First-principles data

RPBE//r2SCAN+rVV10 gives the etch reaction MnCl2(s) + 2 NMe3(g) → MnCl2(NMe3)2(g) of bulk MnCl2 (R-3m) (remark: only r2SCAN+rVV10 has a lab check's verdict) a net reaction energy per atom removed of -0.33 eV.
ωB97M-V//r2SCAN+rVV10 gives the reaction Zr* + 4 F* + 3 HCOOH(g) → Zr vacancy + ZrF(HCOO)3(g) + 3 HF(g) at a top Zr atom (originally bonded to 6 F) on β-ZrF4 (-111) surface (1.80 nm² cell) (remark: r2SCAN+rVV10 missed its lab check on which materials etch) a net reaction energy per atom removed of 3.20 eV.
rev-vdW-DF2//r2SCAN+rVV10 gives the reaction Al* + 3 F* + Hdmae(g) → Al vacancy + AlF2(dmae)(g) + HF(g) (dmae = 2-dimethylaminoethoxide) at a top Al atom (originally bonded to 3 F and 3 O) on fluorinated α-Al2O3(0001), with 10.2 F per nm² (in a rebuilt form of the surface, 1.37 nm² cell) (remark: r2SCAN+rVV10 missed its lab check on which materials etch; the surface has many rebuilt forms, and lower ones may exist) a net reaction energy per atom removed of 3.30 eV.
r2SCAN+rVV10 predicts that the reaction Li* + F* + iPrOH(g) → Li vacancy + Li(OiPr)(g) + HF(g) at a top Li atom (originally bonded to 5 F) on (100) facet of LiF (1.18 nm² cell) (remark: this method missed its lab check on which materials etch) has a net reaction energy per atom removed of 4.89 eV.
rev-vdW-DF2//r2SCAN+rVV10 gives the reaction Sc* + 3 F* + iPrOH(g) → Sc vacancy + ScF2(OiPr)(g) + HF(g) at a top Sc atom (originally bonded to 5 F) on ScF3(100), fivefold site (1.62 nm² cell) (remark: r2SCAN+rVV10 missed its lab check on which materials etch; includes a rearrangement of the surface; the vacancy's form may be peculiar to r2SCAN+rVV10) a net reaction energy per atom removed of 5.51 eV.
rev-vdW-DF2//r2SCAN+rVV10 gives the reaction Sr* + 2 F* + TMEDA(g) → Sr vacancy + SrF2(TMEDA)(g) (TMEDA = tetramethylethylenediamine) at a top Sr atom (originally bonded to 7 F) on (111) facet of SrF2 (1.29 nm² cell) (remark: not checked against measurements) a net reaction energy per atom removed of 4.82 eV.
HSE06-D3(BJ)//r2SCAN+rVV10 predicts that the etch reaction AlF3(s) + CH3COOH(g) → AlF2(CH3COO)(g) + HF(g) of AlF3 bulk (R-3c) (remark: only r2SCAN+rVV10 has a lab check's verdict) has a net reaction energy per atom removed of 2.64 eV.
HSE06-D3(BJ)//r2SCAN+rVV10 predicts that the reaction Sn* + 4 F* + 4 NH3(g) → Sn vacancy + Sn(NH2)4(g) + 4 HF(g) at a top Sn atom (originally bonded to 5 O and 1 F) on fluorinated (110) face of rutile-phase SnO2 carrying 9.3 fluorine atoms per square nanometer (1.29 nm² cell) (remark: r2SCAN+rVV10 missed its lab check on which materials etch; sensitive to the slab's thickness) has a net reaction energy per atom removed of 7.64 eV.